First-principles data

When Ga2Y (C32, P6/mmm) is measured, the band gap is 0 eV (a metal, no gap). We ran r2SCAN on Ga2Y (space group Fd-3m, No. 227) and found that its calculated band-gap energy is 0.0 eV.
As measured, Ga2Se3 (phase not stated) has a band gap of 1.9 eV. When orthorhombic Ga2Se3 (space group Imm2) is calculated with HSE06, the calculated band-gap energy is 1.6 eV.
We ran r2SCAN on Al2PSb (space group R-3m, No. 166) and found that its electronic density of states near the Fermi level (within about 0.4 eV) is 0.332 states/eV per atom.
When Cu5Ni5Ti2 (space group Pmmm, No. 47) (superlattice period 1 + 1) is calculated with HSE06, the electronic density of states near the Fermi level (within about 0.4 eV) is 0.323 states/eV per atom.
We ran r2SCAN on Ti2CuAl3 (space group P-6m2) and found that its mean atomic volume is 15 A^3/atom.
When CaYSeS (space group P4mm) (4 + 4 superlattice) is calculated with MACE-MPA-0 (machine-learned potential), the mean atomic volume is 23 A^3/atom.
We ran PET-MAD-S 1.6 (machine-learned potential) on Nb4Pt (space group R-3m, No. 166) and found that its mean atomic volume is 18 A^3/atom.
When H2In2SSe (space group P1, No. 1) (superlattice period 1 + 1) is calculated with MS0, the conduction-band effective mass is 0.31 m_0.